Relaxed structures from a DFT study of Ca at the Σ5 (001) twist grain boundary in bcc Mo

They can include metastable forms and reference structures, such as a clean host or a free molecule. Learned potentials proposed many of the starting structures, and made any amorphous part.

A periodic cell (CaMo163), relaxed in r2SCAN with the first 32 atoms held:
164
Lattice="9.9636 0 0 0 9.9636 0 -1.9842 1.9842 26.1971" pbc="T T T"
Mo 8.542 0.077 0
Mo 5.398 1.915 0
Mo 3.56 5.059 0
Mo 0.416 6.897 0
Mo 2.547 2.244 0.391
Mo 6.412 4.729 0.389
Mo 7.529 7.226 0.391
Mo 1.431 9.711 0.389
Mo 3.637 0.346 1.726
Mo 0.344 1.646 1.73
Mo 8.619 5.328 1.726
Mo 5.326 6.629 1.73
Mo 7.367 2.426 1.924
Mo 4.48 3.487 1.946
Mo 1.596 4.55 1.923
Mo 2.384 7.408 1.924
Mo 9.462 8.469 1.946
Mo 6.578 9.532 1.923
Mo 4.986 2.981 24.251
Mo 1.066 5.079 24.274
Mo 3.925 5.868 24.273
Mo 0.004 7.963 24.251
Mo 6.049 10.062 24.274
Mo -1.057 10.85 24.273
Mo 1.845 2.138 24.471
Mo -1.837 3.827 24.467
Mo 6.827 7.12 24.471
Mo 3.145 8.81 24.467
Mo 6.228 4.914 25.808
Mo -1.239 6.03 25.807
Mo 1.246 9.896 25.808
Mo 3.743 11.012 25.807
Mo 8.49 0.494 3.414
Mo 5.457 1.496 3.408
Mo 2.485 2.451 3.397
Mo 9.464 3.485 3.403
Mo 6.479 4.519 3.392
Mo 3.506 5.475 3.412
Mo 0.475 6.478 3.408
Mo 7.467 7.431 3.391
Mo 4.483 8.467 3.402
Mo 1.5 9.504 3.39
Mo 3.489 0.485 4.939
Mo 0.497 1.502 4.935
Mo 8.473 5.465 4.934
Mo 5.479 6.482 4.931
Mo 7.471 2.487 4.977
Mo 4.487 3.481 4.993
Mo 1.501 4.478 4.985
Mo 2.488 7.467 4.973
Mo 9.47 8.465 4.991
Mo 6.484 9.462 4.979
Mo 5.48 1.491 6.541
Mo 2.495 2.484 6.545
Mo -0.489 3.481 6.532
Mo 6.48 4.48 6.529
Mo 3.492 5.469 6.542
Mo 0.499 6.471 6.539
Mo 7.478 7.468 6.526
Mo 4.49 8.463 6.53
Mo 1.497 9.466 6.527
Mo 8.475 10.456 6.545
Mo 0.509 1.492 8.087
Mo 7.483 2.475 8.095
Mo 4.49 3.467 8.145
Mo 1.503 4.487 8.138
Mo 8.468 5.469 8.082
Mo 5.479 6.473 8.064
Mo 2.502 7.469 8.081
Mo -0.492 8.454 8.135
Mo 6.479 9.46 8.113
Mo 3.491 10.453 8.092
Mo 5.494 1.49 9.679
Mo 2.508 2.518 9.706
Mo -0.475 3.472 9.663
Mo 6.465 4.487 9.66
Mo 3.484 5.43 9.68
Mo 0.505 6.469 9.661
Mo 7.487 7.492 9.655
Mo 4.511 8.462 9.662
Mo 1.48 9.475 9.659
Mo 8.462 10.411 9.69
Mo 0.488 1.484 11.147
Mo 5.513 6.404 11.078
Mo 2.498 7.49 11.085
Mo 7.581 2.573 11.168
Mo 8.402 5.383 11.158
Mo 3.385 10.431 11.171
Mo 6.431 9.586 11.259
Mo 4.651 3.327 11.362
Mo 1.325 4.632 11.357
Mo -0.343 8.324 11.353
Mo 2.406 2.776 12.707
Mo 3.555 5.234 12.7
Mo 7.537 7.671 12.678
Mo 8.526 10.212 12.724
Mo -0.426 3.054 13.101
Mo 6.405 4.933 13.145
Ca 4.616 8.1 13.097
Mo 1.439 9.905 13.072
Mo 4.187 1.062 13.512
Mo 6.731 2.048 13.468
Mo -0.717 5.893 13.484
Mo 1.756 7.034 13.492
Mo 4.845 3.136 14.847
Mo 1.137 4.819 14.84
Mo -0.149 8.125 14.835
Mo 6.1 9.919 14.935
Mo 1.903 1.926 15.036
Mo 7.963 3.974 15.049
Mo 6.949 6.872 15.027
Mo -0.915 11.064 15.026
Mo 4.004 5.987 15.109
Mo 2.918 8.998 15.116
Mo 6.927 1.984 16.506
Mo -0.013 3.01 16.531
Mo 2.984 3.991 16.529
Mo 5.989 4.966 16.535
Mo -0.968 5.992 16.494
Mo 1.946 6.97 16.518
Mo 4.977 7.996 16.534
Mo 7.969 8.979 16.513
Mo 1.002 9.95 16.533
Mo 4.006 10.971 16.54
Mo 1.984 1.99 18.114
Mo 4.969 2.993 18.061
Mo 7.969 3.995 18.11
Mo 1.002 4.988 18.06
Mo 3.985 5.987 18.116
Mo 6.969 6.977 18.105
Mo -0.018 7.975 18.05
Mo 2.987 8.966 18.132
Mo 5.975 9.964 18.084
Mo -1.01 10.967 18.1
Mo 6.972 1.996 19.65
Mo -0.004 2.995 19.665
Mo 2.987 3.984 19.656
Mo 5.981 4.98 19.669
Mo -1.001 5.979 19.652
Mo 1.984 6.977 19.654
Mo 4.979 7.974 19.667
Mo 7.97 8.965 19.654
Mo 0.996 9.965 19.667
Mo 3.984 10.963 19.669
Mo 4.982 2.99 21.206
Mo 0.994 4.985 21.211
Mo 3.982 5.972 21.224
Mo -0.002 7.97 21.203
Mo 5.978 9.968 21.217
Mo -0.997 10.954 21.219
Mo 1.981 1.994 21.262
Mo 7.982 3.981 21.262
Mo 6.965 6.974 21.257
Mo 2.998 8.963 21.267
Mo 6.974 2.01 22.784
Mo 0.003 2.985 22.796
Mo 2.994 3.959 22.789
Mo 6.02 4.983 22.806
Mo -1.032 5.969 22.8
Mo 1.992 6.99 22.785
Mo 4.984 7.967 22.796
Mo 7.976 8.941 22.79
Mo 1.036 9.963 22.804
Mo 3.948 10.95 22.805

A periodic cell (CaMo163), relaxed in r2SCAN with the first 32 atoms held:
164
Lattice="9.9636 0 0 0 9.9636 0 -1.9842 1.9842 26.1971" pbc="T T T"
Mo 8.542 0.077 0
Mo 5.398 1.915 0
Mo 3.56 5.059 0
Mo 0.416 6.897 0
Mo 2.547 2.244 0.391
Mo 6.412 4.729 0.389
Mo 7.529 7.226 0.391
Mo 1.431 9.711 0.389
Mo 3.637 0.346 1.726
Mo 0.344 1.646 1.73
Mo 8.619 5.328 1.726
Mo 5.326 6.629 1.73
Mo 7.367 2.426 1.924
Mo 4.48 3.487 1.946
Mo 1.596 4.55 1.923
Mo 2.384 7.408 1.924
Mo 9.462 8.469 1.946
Mo 6.578 9.532 1.923
Mo 4.986 2.981 24.251
Mo 1.066 5.079 24.274
Mo 3.925 5.868 24.273
Mo 0.004 7.963 24.251
Mo 6.049 10.062 24.274
Mo -1.057 10.85 24.273
Mo 1.845 2.138 24.471
Mo -1.837 3.827 24.467
Mo 6.827 7.12 24.471
Mo 3.145 8.81 24.467
Mo 6.228 4.914 25.808
Mo -1.239 6.03 25.807
Mo 1.246 9.896 25.808
Mo 3.743 11.012 25.807
Mo 8.486 0.498 3.41
Mo 5.454 1.5 3.408
Mo 2.482 2.455 3.394
Mo 9.463 3.489 3.404
Mo 6.478 4.524 3.391
Mo 3.504 5.479 3.416
Mo 0.472 6.48 3.408
Mo 7.463 7.436 3.396
Mo 4.479 8.469 3.403
Mo 1.496 9.505 3.39
Mo 3.484 0.493 4.933
Mo 0.489 1.511 4.931
Mo 8.466 5.473 4.937
Mo 5.471 6.49 4.936
Mo 7.463 2.496 4.973
Mo 4.48 3.491 4.993
Mo 1.495 4.488 4.985
Mo 2.483 7.475 4.979
Mo 9.461 8.47 4.986
Mo 6.475 9.467 4.983
Mo 8.464 0.499 6.535
Mo 5.47 1.5 6.538
Mo 2.486 2.496 6.534
Mo 9.459 3.493 6.533
Mo 6.465 4.493 6.527
Mo 0.49 6.481 6.542
Mo 7.466 7.475 6.538
Mo 4.479 8.471 6.533
Mo 1.485 9.474 6.525
Mo 3.483 5.482 6.553
Mo 0.493 1.498 8.065
Mo 7.47 2.501 8.089
Mo 4.476 3.482 8.14
Mo 1.488 4.501 8.143
Mo 8.456 5.495 8.089
Mo 5.463 6.48 8.088
Mo 2.483 7.481 8.099
Mo -0.502 8.472 8.114
Mo 6.469 9.478 8.134
Mo 3.472 10.465 8.074
Mo 5.471 1.502 9.66
Mo 2.493 2.539 9.675
Mo -0.486 3.483 9.664
Mo 6.453 4.498 9.658
Mo 3.469 5.45 9.709
Mo 0.485 6.482 9.679
Mo 7.478 7.522 9.687
Mo 4.497 8.459 9.666
Mo 1.467 9.472 9.657
Mo 8.453 10.441 9.659
Mo 0.466 1.567 11.079
Mo 5.491 6.484 11.147
Mo 3.478 10.444 11.087
Mo 7.539 2.585 11.157
Mo 8.36 5.395 11.17
Mo 2.591 7.5 11.167
Mo -0.451 8.347 11.256
Mo 4.656 3.337 11.356
Mo 1.329 4.64 11.364
Mo 6.317 9.61 11.359
Mo 2.427 2.732 12.694
Mo 3.574 5.192 12.708
Mo 7.417 7.72 12.722
Mo 8.405 10.258 12.68
Mo -0.43 3.039 13.134
Mo 6.406 4.919 13.107
Mo 4.549 8.019 13.077
Ca 1.364 9.829 13.098
Mo 6.701 2.076 13.481
Mo -0.748 5.921 13.47
Mo 1.797 6.902 13.509
Mo 4.226 10.897 13.496
Mo 4.848 3.145 14.844
Mo 1.138 4.827 14.841
Mo 6.131 9.806 14.832
Mo -0.115 8.009 14.941
Mo 7.984 3.993 15.048
Mo 4.08 6.039 15.037
Mo 6.9 6.864 15.028
Mo -0.966 11.056 15.027
Mo 1.98 1.979 15.109
Mo 3.065 8.932 15.115
Mo 6.952 1.973 16.49
Mo -0.005 2.999 16.53
Mo 3 3.972 16.529
Mo 5.996 4.956 16.537
Mo -0.944 5.979 16.511
Mo 1.977 6.956 16.536
Mo 4.982 7.98 16.529
Mo 7.978 8.951 16.512
Mo 1.007 9.932 16.538
Mo 4.036 10.958 16.523
Mo 2 1.975 18.124
Mo 4.981 2.978 18.056
Mo 7.978 3.966 18.11
Mo 1.015 4.972 18.064
Mo 4.002 5.973 18.106
Mo 6.994 6.958 18.108
Mo 0.007 7.964 18.081
Mo 2.997 8.96 18.132
Mo 6 9.954 18.054
Mo -0.984 10.948 18.097
Mo 6.982 1.985 19.643
Mo 0.007 2.981 19.663
Mo 2.999 3.973 19.656
Mo 5.992 4.967 19.67
Mo -0.99 5.968 19.658
Mo 1.998 6.965 19.66
Mo 4.993 7.961 19.662
Mo 7.98 8.956 19.654
Mo 1.009 9.951 19.673
Mo 3.996 10.951 19.663
Mo 4.991 2.981 21.203
Mo 1.004 4.977 21.213
Mo 3.995 5.964 21.223
Mo 0.007 7.961 21.21
Mo 5.987 9.96 21.211
Mo -0.99 10.948 21.217
Mo 1.992 1.986 21.264
Mo 7.989 3.973 21.262
Mo 6.973 6.967 21.259
Mo 3.01 8.954 21.267
Mo 6.978 2.006 22.781
Mo 0.005 2.981 22.795
Mo 2.998 3.956 22.789
Mo 6.023 4.979 22.806
Mo -1.029 5.965 22.801
Mo 1.997 6.988 22.787
Mo 4.989 7.965 22.794
Mo 7.979 8.937 22.79
Mo 1.041 9.961 22.807
Mo 3.955 10.947 22.803

A periodic cell (CaMo163), relaxed in r2SCAN with the first 32 atoms held:
164
Lattice="9.9636 0 0 0 9.9636 0 -1.9842 1.9842 26.1971" pbc="T T T"
Mo 8.542 0.077 0
Mo 5.398 1.915 0
Mo 3.56 5.059 0
Mo 0.416 6.897 0
Mo 2.547 2.244 0.391
Mo 6.412 4.729 0.389
Mo 7.529 7.226 0.391
Mo 1.431 9.711 0.389
Mo 3.637 0.346 1.726
Mo 0.344 1.646 1.73
Mo 8.619 5.328 1.726
Mo 5.326 6.629 1.73
Mo 7.367 2.426 1.924
Mo 4.48 3.487 1.946
Mo 1.596 4.55 1.923
Mo 2.384 7.408 1.924
Mo 9.462 8.469 1.946
Mo 6.578 9.532 1.923
Mo 4.986 2.981 24.251
Mo 1.066 5.079 24.274
Mo 3.925 5.868 24.273
Mo 0.004 7.963 24.251
Mo 6.049 10.062 24.274
Mo -1.057 10.85 24.273
Mo 1.845 2.138 24.471
Mo -1.837 3.827 24.467
Mo 6.827 7.12 24.471
Mo 3.145 8.81 24.467
Mo 6.228 4.914 25.808
Mo -1.239 6.03 25.807
Mo 1.246 9.896 25.808
Mo 3.743 11.012 25.807
Mo 8.49 0.492 3.411
Mo 5.459 1.495 3.401
Mo 2.482 2.448 3.388
Mo 9.466 3.485 3.402
Mo 6.485 4.521 3.384
Mo 3.507 5.477 3.409
Mo 0.476 6.477 3.404
Mo 7.47 7.433 3.391
Mo 4.483 8.467 3.4
Mo 1.497 9.5 3.39
Mo 3.488 0.483 4.934
Mo 0.496 1.5 4.944
Mo 8.47 5.471 4.949
Mo 5.477 6.486 4.932
Mo 7.472 2.488 4.975
Mo 4.485 3.483 4.986
Mo 1.499 4.479 4.984
Mo 2.486 7.467 4.98
Mo 9.468 8.464 4.995
Mo 6.487 9.461 4.992
Mo 5.479 1.49 6.507
Mo 2.494 2.488 6.519
Mo -0.492 3.48 6.536
Mo 6.476 4.478 6.503
Mo 3.498 5.473 6.533
Mo 0.504 6.473 6.539
Mo 7.477 7.461 6.54
Mo 4.49 8.465 6.531
Mo 1.494 9.465 6.529
Mo 8.472 10.448 6.549
Mo 0.513 1.486 8.091
Mo 7.493 2.484 8.087
Mo 4.482 3.481 8.129
Mo 1.487 4.485 8.135
Mo 8.453 5.472 8.111
Mo 5.484 6.486 8.076
Mo 2.502 7.451 8.101
Mo 3.479 10.452 8.083
Mo -0.497 8.447 8.15
Mo 6.477 9.48 8.156
Mo 5.52 1.44 9.563
Mo 2.469 2.497 9.649
Mo 6.498 4.504 9.584
Mo -0.46 3.478 9.67
Mo 3.472 5.463 9.671
Mo 0.49 6.459 9.674
Mo 7.49 7.517 9.716
Mo 4.509 8.457 9.664
Mo 1.485 9.44 9.659
Mo 8.493 10.404 9.712
Mo 0.514 1.464 11.133
Mo 5.461 6.495 11.133
Mo 7.686 2.533 11.17
Mo 8.295 5.357 11.204
Mo 2.592 7.561 11.155
Mo 3.365 10.374 11.187
Mo 1.333 4.638 11.344
Mo -0.313 8.258 11.379
Mo 6.246 9.714 11.412
Ca 4.795 3.228 11.521
Mo 7.37 7.777 12.676
Mo 8.57 10.16 12.69
Mo 2.333 2.727 12.759
Mo 3.45 5.304 12.771
Mo 4.584 8.022 13.129
Mo 1.405 9.884 13.118
Mo -0.29 3.018 13.198
Mo 6.238 5.117 13.334
Mo 6.858 2.008 13.515
Mo -0.79 5.933 13.461
Mo 1.748 7.042 13.47
Mo 4.195 10.846 13.535
Mo 4.901 3.089 14.872
Mo 1.098 4.878 14.86
Mo -0.155 8.101 14.856
Mo 6.129 9.834 14.855
Mo 7.968 4.002 15.022
Mo 6.918 6.905 15.042
Mo -0.923 11.044 15.037
Mo 1.934 1.902 15.054
Mo 4.023 6.077 15.054
Mo 2.986 8.971 15.061
Mo 6.948 1.999 16.528
Mo -0.011 3.017 16.524
Mo 2.993 3.987 16.495
Mo -0.966 5.981 16.515
Mo 1.95 6.977 16.51
Mo 4.976 7.996 16.532
Mo 7.974 8.975 16.526
Mo 0.999 9.944 16.527
Mo 4.028 10.965 16.536
Mo 5.986 4.964 16.553
Mo 1.995 1.992 18.106
Mo 4.973 2.992 18.066
Mo 7.973 3.986 18.108
Mo 1.007 4.982 18.064
Mo 3.988 5.98 18.1
Mo 6.977 6.971 18.11
Mo -0.007 7.973 18.064
Mo 2.988 8.967 18.117
Mo 5.989 9.966 18.069
Mo -0.993 10.962 18.101
Mo 2.992 3.981 19.648
Mo 6.977 1.995 19.655
Mo 0.004 2.991 19.662
Mo 5.985 4.978 19.673
Mo -0.994 5.976 19.66
Mo 1.991 6.974 19.652
Mo 4.983 7.97 19.665
Mo 7.974 8.964 19.661
Mo 1.005 9.96 19.666
Mo 3.991 10.959 19.666
Mo 4.984 2.987 21.206
Mo 1 4.983 21.212
Mo 3.986 5.972 21.218
Mo 0.004 7.968 21.204
Mo 5.981 9.966 21.213
Mo -0.993 10.953 21.218
Mo 1.986 1.991 21.257
Mo 7.987 3.979 21.26
Mo 6.969 6.972 21.26
Mo 3.003 8.962 21.261
Mo 6.977 2.009 22.785
Mo 0.005 2.985 22.795
Mo 2.996 3.958 22.788
Mo 6.022 4.982 22.807
Mo -1.03 5.968 22.802
Mo 1.994 6.989 22.787
Mo 4.986 7.965 22.796
Mo 7.977 8.94 22.792
Mo 1.039 9.963 22.806
Mo 3.951 10.949 22.804

A periodic cell (CaMo163), relaxed in r2SCAN with the first 32 atoms held:
164
Lattice="9.9636 0 0 0 9.9636 0 -1.9842 1.9842 26.1971" pbc="T T T"
Mo 8.542 0.077 0
Mo 5.398 1.915 0
Mo 3.56 5.059 0
Mo 0.416 6.897 0
Mo 2.547 2.244 0.391
Mo 6.412 4.729 0.389
Mo 7.529 7.226 0.391
Mo 1.431 9.711 0.389
Mo 3.637 0.346 1.726
Mo 0.344 1.646 1.73
Mo 8.619 5.328 1.726
Mo 5.326 6.629 1.73
Mo 7.367 2.426 1.924
Mo 4.48 3.487 1.946
Mo 1.596 4.55 1.923
Mo 2.384 7.408 1.924
Mo 9.462 8.469 1.946
Mo 6.578 9.532 1.923
Mo 4.986 2.981 24.251
Mo 1.066 5.079 24.274
Mo 3.925 5.868 24.273
Mo 0.004 7.963 24.251
Mo 6.049 10.062 24.274
Mo -1.057 10.85 24.273
Mo 1.845 2.138 24.471
Mo -1.837 3.827 24.467
Mo 6.827 7.12 24.471
Mo 3.145 8.81 24.467
Mo 6.228 4.914 25.808
Mo -1.239 6.03 25.807
Mo 1.246 9.896 25.808
Mo 3.743 11.012 25.807
Mo 8.489 0.5 3.406
Mo 5.453 1.5 3.4
Mo 2.481 2.457 3.393
Mo 9.464 3.49 3.401
Mo 6.478 4.523 3.389
Mo 3.504 5.479 3.41
Mo 0.475 6.481 3.405
Mo 7.467 7.433 3.39
Mo 4.478 8.469 3.396
Mo 1.496 9.506 3.389
Mo 3.484 0.49 4.934
Mo 0.492 1.509 4.942
Mo 8.471 5.475 4.941
Mo 5.477 6.486 4.934
Mo 7.468 2.496 4.973
Mo 4.478 3.488 4.999
Mo 1.498 4.486 4.987
Mo 2.487 7.47 4.986
Mo 9.467 8.472 4.991
Mo 6.48 9.467 4.979
Mo 8.469 0.497 6.526
Mo 5.473 1.497 6.507
Mo 2.491 2.5 6.54
Mo 9.466 3.49 6.532
Mo 6.47 4.489 6.527
Mo 3.485 5.487 6.548
Mo 0.487 6.48 6.539
Mo 7.465 7.476 6.525
Mo 4.485 8.476 6.507
Mo 1.489 9.475 6.531
Mo 0.481 1.503 8.09
Mo 7.482 2.501 8.09
Mo 1.496 4.503 8.146
Mo 8.458 5.5 8.094
Mo 5.473 6.467 8.076
Mo 2.505 7.48 8.117
Mo -0.488 8.464 8.135
Mo 6.481 9.469 8.127
Mo 3.467 10.468 8.081
Mo 4.485 3.471 8.158
Mo 5.441 1.55 9.565
Mo 4.466 8.447 9.589
Mo 8.495 10.454 9.649
Mo 2.47 2.546 9.707
Mo -0.485 3.511 9.664
Mo 6.455 4.495 9.659
Mo 3.473 5.434 9.719
Mo 0.508 6.494 9.673
Mo 7.489 7.488 9.666
Mo 1.46 9.474 9.664
Mo 0.488 1.526 11.133
Mo 5.504 6.457 11.133
Mo 7.596 2.575 11.185
Mo 8.37 5.39 11.157
Mo 2.664 7.59 11.2
Mo 3.276 10.412 11.175
Mo -0.334 8.314 11.341
Mo 4.715 3.237 11.409
Mo 1.314 4.693 11.379
Ca 6.172 9.724 11.519
Mo 2.394 2.789 12.69
Mo 3.595 5.173 12.678
Mo 7.512 7.645 12.773
Mo 8.635 10.224 12.757
Mo -0.409 3.074 13.107
Mo 6.386 4.925 13.131
Mo 1.3 9.926 13.2
Mo 4.727 7.837 13.327
Mo 6.777 2.101 13.533
Mo -0.738 5.909 13.471
Mo 1.796 7.018 13.46
Mo 4.114 10.943 13.518
Mo 4.842 3.113 14.858
Mo 1.164 4.843 14.851
Mo -0.092 8.069 14.864
Mo 6.07 9.855 14.869
Mo 1.929 1.901 15.037
Mo 4.055 6.043 15.042
Mo 3.005 8.947 15.024
Mo 7.985 3.978 15.061
Mo 6.948 6.867 15.053
Mo -0.927 11.042 15.055
Mo 6.943 1.98 16.532
Mo 0.008 3.003 16.521
Mo 2.997 3.97 16.526
Mo 5.994 4.949 16.537
Mo -0.942 5.969 16.514
Mo 1.972 6.964 16.51
Mo 4.984 7.983 16.549
Mo 7.977 8.957 16.497
Mo 1.017 9.929 16.529
Mo 4.022 10.948 16.533
Mo 2.002 1.98 18.108
Mo 4.981 2.98 18.064
Mo 7.983 3.975 18.117
Mo 1.013 4.972 18.066
Mo 3.995 5.971 18.102
Mo 6.983 6.963 18.108
Mo -0.001 7.963 18.061
Mo 2.997 8.956 18.109
Mo 5.996 9.954 18.069
Mo -0.986 10.95 18.099
Mo 7.979 8.956 19.648
Mo 6.976 1.986 19.657
Mo 0.005 2.982 19.661
Mo 2.996 3.974 19.66
Mo 5.99 4.972 19.669
Mo -0.987 5.972 19.66
Mo 1.998 6.968 19.651
Mo 4.989 7.965 19.668
Mo 1.006 9.952 19.668
Mo 3.99 10.951 19.664
Mo 4.989 2.983 21.205
Mo 1.003 4.979 21.211
Mo 3.991 5.967 21.22
Mo 0.006 7.963 21.204
Mo 5.986 9.961 21.213
Mo -0.989 10.948 21.218
Mo 1.989 1.986 21.259
Mo 7.989 3.974 21.261
Mo 6.973 6.968 21.259
Mo 3.006 8.957 21.26
Mo 6.977 2.007 22.786
Mo 0.005 2.982 22.795
Mo 2.998 3.955 22.792
Mo 6.023 4.98 22.807
Mo -1.028 5.966 22.804
Mo 1.996 6.987 22.785
Mo 4.987 7.964 22.796
Mo 7.979 8.938 22.788
Mo 1.04 9.96 22.807
Mo 3.952 10.947 22.802

A periodic cell (CaMo163), relaxed in r2SCAN with the first 32 atoms held:
164
Lattice="9.9636 0 0 0 9.9636 0 -1.9842 1.9842 26.1971" pbc="T T T"
Mo 8.542 0.077 0
Mo 5.398 1.915 0
Mo 3.56 5.059 0
Mo 0.416 6.897 0
Mo 2.547 2.244 0.391
Mo 6.412 4.729 0.389
Mo 7.529 7.226 0.391
Mo 1.431 9.711 0.389
Mo 3.637 0.346 1.726
Mo 0.344 1.646 1.73
Mo 8.619 5.328 1.726
Mo 5.326 6.629 1.73
Mo 7.367 2.426 1.924
Mo 4.48 3.487 1.946
Mo 1.596 4.55 1.923
Mo 2.384 7.408 1.924
Mo 9.462 8.469 1.946
Mo 6.578 9.532 1.923
Mo 4.986 2.981 24.251
Mo 1.066 5.079 24.274
Mo 3.925 5.868 24.273
Mo 0.004 7.963 24.251
Mo 6.049 10.062 24.274
Mo -1.057 10.85 24.273
Mo 1.845 2.138 24.471
Mo -1.837 3.827 24.467
Mo 6.827 7.12 24.471
Mo 3.145 8.81 24.467
Mo 6.228 4.914 25.808
Mo -1.239 6.03 25.807
Mo 1.246 9.896 25.808
Mo 3.743 11.012 25.807
Mo 8.486 0.486 3.414
Mo 5.457 1.488 3.405
Mo 2.483 2.442 3.389
Mo 9.462 3.478 3.4
Mo 6.479 4.51 3.389
Mo 3.507 5.467 3.409
Mo 0.472 6.47 3.401
Mo 7.462 7.424 3.388
Mo 4.482 8.461 3.396
Mo 1.498 9.494 3.384
Mo 3.485 0.473 4.944
Mo 0.491 1.489 4.932
Mo 8.469 5.452 4.932
Mo 5.479 6.47 4.94
Mo 7.465 2.473 4.986
Mo 4.483 3.468 4.987
Mo 1.497 4.462 4.986
Mo 2.487 7.453 4.966
Mo 9.464 8.45 4.997
Mo 6.48 9.449 4.983
Mo 5.469 1.467 6.538
Mo 2.488 2.46 6.528
Mo -0.494 3.462 6.531
Mo 6.474 4.452 6.526
Mo 3.488 5.443 6.538
Mo 0.493 6.458 6.525
Mo 7.464 7.45 6.533
Mo 4.48 8.444 6.511
Mo 1.49 9.449 6.5
Mo 8.466 10.436 6.552
Mo 0.486 1.47 8.078
Mo 7.463 2.455 8.104
Mo 4.488 3.445 8.137
Mo 1.493 4.442 8.135
Mo 8.459 5.455 8.081
Mo 5.476 6.457 8.079
Mo 2.49 7.429 8.056
Mo -0.491 8.437 8.147
Mo 6.481 9.443 8.137
Mo 3.478 10.429 8.121
Mo 0.487 6.418 9.637
Mo 4.53 8.39 9.607
Mo 1.434 9.404 9.566
Mo 5.481 1.469 9.665
Mo 2.486 2.491 9.685
Mo -0.495 3.452 9.659
Mo 6.46 4.47 9.664
Mo 3.495 5.381 9.667
Mo 7.5 7.492 9.703
Mo 8.441 10.392 9.717
Mo 2.57 7.321 11.042
Mo 0.491 1.506 11.139
Mo 5.504 6.438 11.138
Mo 7.562 2.562 11.158
Mo 8.393 5.402 11.159
Mo 4.59 3.309 11.351
Mo 1.324 4.625 11.371
Mo -0.183 8.306 11.43
Mo 6.305 9.583 11.355
Ca 3.274 10.098 11.484
Mo 2.387 2.802 12.748
Mo 3.585 5.242 12.728
Mo 7.502 7.714 12.653
Mo 8.457 10.213 12.653
Mo -0.484 3.083 13.083
Mo 6.469 4.915 13.053
Mo 4.844 7.894 13.305
Mo 1.826 7.16 13.442
Mo 6.732 2.097 13.485
Mo -0.7 5.931 13.478
Mo 1.011 10.163 13.466
Mo 4.244 1.077 13.646
Mo 1.167 4.904 14.834
Mo 6.115 9.84 14.838
Mo 4.845 3.205 14.852
Mo -0.113 8.124 14.854
Mo 4.055 6.108 15.043
Mo 6.963 6.91 15.034
Mo 3 9.033 14.973
Mo 1.914 1.993 15.102
Mo 7.981 4.027 15.058
Mo -0.987 11.074 15.061
Mo 6.94 2.021 16.517
Mo -0.016 3.045 16.538
Mo 2.992 4.033 16.538
Mo 5.999 5.006 16.536
Mo -0.941 6.016 16.511
Mo 1.971 7.026 16.488
Mo 4.991 8.023 16.537
Mo 7.982 8.99 16.523
Mo 4.025 10.998 16.538
Mo 1.007 9.985 16.573
Mo 1.997 2.015 18.129
Mo 4.98 3.021 18.06
Mo 7.979 4.012 18.12
Mo 1.011 5.019 18.064
Mo 3.992 6.014 18.101
Mo 6.981 6.993 18.104
Mo -0.002 8 18.064
Mo 2.994 8.992 18.095
Mo 5.993 9.985 18.064
Mo -0.992 10.988 18.111
Mo 1.997 6.999 19.648
Mo 6.975 2.013 19.658
Mo 0.004 3.012 19.666
Mo 2.997 4.004 19.663
Mo 5.99 5 19.669
Mo -0.987 5.999 19.663
Mo 4.988 7.994 19.667
Mo 7.978 8.982 19.657
Mo 1.007 9.98 19.682
Mo 3.991 10.978 19.665
Mo 4.989 3.003 21.205
Mo 1.002 4.999 21.212
Mo 3.99 5.987 21.218
Mo 0.005 7.982 21.207
Mo 5.985 9.98 21.214
Mo -0.992 10.967 21.223
Mo 1.989 2.005 21.264
Mo 7.987 3.993 21.264
Mo 6.97 6.986 21.255
Mo 3.007 8.974 21.258
Mo 6.977 2.016 22.789
Mo 0.006 2.993 22.797
Mo 2.998 3.966 22.793
Mo 6.022 4.99 22.807
Mo -1.029 5.977 22.805
Mo 1.997 6.997 22.785
Mo 4.988 7.974 22.797
Mo 7.979 8.947 22.791
Mo 1.041 9.971 22.81
Mo 3.954 10.958 22.802
